Simulation summary

Na2MoCl5F (space group Cm) by DFT (LDA) (remark: doubtful: it includes the strain energy of another functional's geometry) => mixing energy relative to Na2MoF6 and Na2MoCl6 in the P-31m structure 9.164 meV per atom